Q: What does LDA give for a sheet of SnBiSbTe4 (R3m) (1 layer)?
A: The ionization potential is 5.25 eV.

Q: What does PBEsol give for a (11-20) film of KBiS2 (about 10 Å thick)?
A: The ionization potential is 4.37 eV.

Task: estimate the r²SCAN result for Ga substituting for Si (site 2 of 2) in 4H-silicon carbide (1 in every 16 substituted).
Answer: lattice parameter along the a axis 3.084 angstrom, c 10.15 angstrom and relative change in volume per atom 1.252 %

Q: What does PBEsol give for Ba2HfRuO6 (No. 123) (remark: not the ground state; doubtful)?
A: The enthalpy of formation is -2.70 eV per atom.

Task: estimate the MACE-MPA-0 (machine-learned potential) result for S substituting for P in GaAlNP (No. 25) (1 in every 8 substituted).
Answer: ΔE_sub -0.78 eV

Task: estimate the PBEsol result for FeSeS (No. 31) (remark: doubtful).
Answer: mean electronic dielectric constant ε∞ 23.06 and direction-averaged n(0) 4.803

Q: What does PBEsol+D3(BJ) give for a (0 1 0)-oriented surface of Ga3As2Sb (No. 44) (12.3 Å thick film)?
A: The conduction band minimum below the vacuum level is 3.94 eV.

Task: estimate the PBEsol result for a (1 0 0)-oriented surface of Cd4ZnS3Se2 (No. 44) (8.2 Å thick film).
Answer: ionization potential 5.90 eV